Simulation summary

| formula | case | method | remark | result |
|---|---|---|---|---|
| amorphous In-Zn-O with In:Zn = 1:1 | O atom (bonded to 2 In and 1 Zn; 3.07 Å from the defect) at an O vacancy (charge +2; the missing O was bonded to 4 In; nearest metals In at 1.8 Å, In at 2.3 Å, In at 2.7 Å, In at 2.7 Å and In at 3.4 Å) | r2SCAN | not checked against measurements; a learned potential made the glass; the structure isn't a minimum in HSE06; includes a lasting rearrangement of the glass; without the cell's charged background, about 0.2 eV higher per unit of positive charge; with the core hole its sign may differ | initial-state O 1s core-level binding energy shift relative to the O average in the defect-free film -0.10 eV; defect-induced initial-state shift in the O 1s binding energy of the same atom -0.02 eV |
| IrCl₂ adsorbed on Si-terminated IrSi(011) (axes b < a < c) | - | r²SCAN+rVV10//rev-vdW-DF2 | the same calculation in rev-vdW-DF2 missed its lab check | energy of formation from Ir(s), HCl(g) and H₂(g) -1.19 eV |
| bare TiN(100) | reaction [C2F3O2]* + MoO2Cl2 → Cl* + [C2F3O2]MoO2Cl* at a full inhibitor layer of CF3COOH (bound by CF3COOH → C2O2F3* + ½ H2; 5.6 per nm²), less one molecule per cell,, 1.78 nm² cell | optB88-vdW//r²SCAN+rVV10 | not checked against measurements | ΔE_rxn (separated reactants → adsorbed products) 0.63 eV |
| amorphous In2O3 | In atom (neighbours O at 2.04, 2.14, 2.15 and 2.16 Å; nearest metal In at 3.21 Å; 2.18 Å from the defect) at an O vacancy (charge +1; the missing O was bonded to 4 In; nearest metals In at 2.0 Å, In at 2.2 Å, In at 2.3 Å, In at 2.7 Å and In at 3.4 Å) | LAK on r²SCAN geometries | a learned potential made the glass; it may ionize in a larger cell; this form is never the stable one in HSE06 | s-projected atomic spin population (PAW sphere) 0.029 electrons; l = 1 projected spin population in the atom's PAW augmentation sphere 0.027 electrons; l = 2 spin population in the atom's PAW augmentation sphere 0.008 electrons |
| an interstitial O2 molecule in amorphous In-Ga oxide (In:Ga = 1:2) | charge 0, as a triplet O2 molecule, with O bonded to no metal, and O bonded to no metal | r2SCAN | a learned potential made the glass | bond length d(O-O) 1.220 Å; harmonic wavenumber of the highest localised defect vibration (host immobilised) 1448 cm-1; avg. Bader charge per atom of that O -0.10 e |
| TiI4 adsorbed on bare Rh(111) | coverage 1.01 per nm², intact | r²SCAN+rVV10 | partly dissociated, with a bond stretched by over 18%; at best metastable, as a reacted form is lower in r2SCAN+rVV10 | total Bader charge summed over the adsorbate atoms, net of nuclear charge 0.37 e; adsorption-induced work function change -1.01 eV |
| fluorine-passivated wurtzite ZnO(101̄0) with 11.9 fluorine atoms per nm² | ligand transfer F* + SiCl4 → Cl* + SiFCl3, which hands Cl to a top Zn atom (originally bonded to 4 F and 1 O; already with 1 Cl in place of as many F), lateral cell area of 1.34 nm² | r²SCAN+rVV10 | the surface is metastable, as it has a lower form | Bader charge on the reacting Zn atom in the transition state 1.37 e; Bader charge on the reacting F atom in the transition state -0.84 e; Bader charge on the reacting Si atom in the transition state 3.03 e; Bader charge on the reacting Cl atom in the transition state -0.70 e |
| bare α-Al2O3(0001) | ordered monolayer of the carboxylic acid C11H5F17O2 (R-COOH → RCOO* + H*, R = 1H,1H,2H,2H-perfluorodecyl, H* on a surface anion), 3.41 molecules per nm², 2 per cell | optB88-vdW on rev-vdW-DF2 geometries | not checked against measurements; includes a rearrangement of the surface | energy of reaction per attached molecule starting from the unfunctionalised substrate and the gas (negative if downhill) -3.56 eV |
| clean Ru(0001) surface | tetrakis(dimethylamido)hafnium adsorbed on a full inhibitor layer of butylphosphonic acid (bound by BuPO3H2 → PC4H10O3* + ½ H2; 5.7 per nm²), less one molecule per cell,, at a gas pressure of 10 Pa, in a 1.57 nm² simulation cell | transition-state theory on rev-vdW-DF2//r²SCAN+rVV10 | not checked against measurements; the reference layer relaxed to a lower form; with estimated vibrations | log10 of the equilibrium fractional coverage by the intact molecule at 250 °C, ignoring reactions -10.8 |
| adlayer of tmm on Al/Ru-terminated RuAl(110) | 1.01 nm² cell, tmm: trimethylenemethane | rev-vdW-DF2 | not checked against measurements; a forced packing, past saturation | ΔEf per adsorbate at 4.9 nm^-2 vs. CH₄(g) and H₂(g), mean 4.13 eV; ΔEf per adsorbate at 5.9 nm^-2 vs. CH₄(g) and H₂(g), mean 4.69 eV |
| gaseous SnMe3(NHMe) | name: trimethyl(methylamido)tin | binary-encounter-Bethe (BEB) theory on Hartree-Fock orbitals with an ωB97M-V threshold | not checked against measurements | total electron ionization cross section at 70 eV 18.2 Å²; total electron ionization cross section at 100 eV 17.5 Å²; total electron ionization cross section at 200 eV 13.6 Å²; total electron ionization cross section at 500 eV 7.86 Å²; total electron ionization cross section at 1000 eV 4.73 Å² |
| amorphous Si₃N₄ slab bearing 4.3 NH₂ and 4.3 NH per square nanometer of surface | band of the rock of NH2 bonded to Si (the lower in wavenumber of 2 such; 4 modes per cell), lateral cell size 1.2 nm² | PBEsol | not checked against measurements; one small patch, and a learned potential made the glass | infrared intensity I⊥ (per cell, field perpendicular to the surface plane) 23 km/mol |
| monoclinic (P21/c) HfO2 with Y on 6.25% of the cation sites and Ta on 6.25% of the cation sites | clamped to the polar phase's (001) plane at -2% biaxial strain, in its own lowest orientation, one quasi-random Hf28Y2Ta2O64 cell | r²SCAN+rVV10 | - | average effective coordination number of Y 6.7; mean bond length at Y sites 2.222 Å; average effective coordination number of Hf 6.6; mean bond length at Hf sites 2.108 Å; average effective coordination number of Ta 6.5; mean bond length at Ta sites 2.027 Å |
| SrHfO₃ (perovskite, 8 f.u. cell, 1 Ga in place of Hf, 1 F in place of O) | 0 K clamped monodomain response, lowest-energy atomic arrangement found, zero-stress geometry in P1, axes apc ≤ bpc ≤ cpc | PBEsol | not checked against measurements | relative permittivity εr in the c direction from the D–E chord between ±1 MV/cm 30.5; induced polarization at 1 MV/cm in the stiffer direction along the c axis 2.61 μC/cm2; dielectric energy density at 1 MV/cm along the stiffer of the ±c directions 1.30 J/cm³; field-induced polarisation along c at 1 MV/cm, softer sense 2.62 μC/cm2; stored energy density at 1 MV/cm along c (softer field polarity) 1.31 J/cm³ |
| clean Mo(110) surface | tricarbonyl(trimethylenemethane)ruthenium adsorbed on a full inhibitor layer of aniline (bound by aniline → C6H6N* + ½ H2; 2.6 per nm²), less one molecule per cell,, lateral cell area: 1.54 nm² | transition-state theory on r²SCAN+rVV10 | not checked against measurements; the adsorbed molecule has taken so much charge that it has all but reacted; with estimated vibrations | Arrhenius activation energy of molecular desorption at 250 °C 5.48 eV; lg(A/s⁻¹) for desorption of the undissociated molecule, T = 250 °C 19.8; log10(k_des/s⁻¹) for molecular desorption at 150 °C -45.5; log10(k_des/s⁻¹) for molecular desorption at 250 °C -33.0; log10(k_des/s⁻¹) for molecular desorption at 350 °C -24.5 |
| InGaZnO₄ in the amorphous phase | O atom (bonded to 3 In and 1 Ga at 1.90 to 2.29 Å), pristine, quenched model 5 | HSE06 on r²SCAN geometries | such values missed their lab check; a learned potential made the glass | electric quadrupole coupling constant C_Q of the O-17 nucleus -3.32 MHz |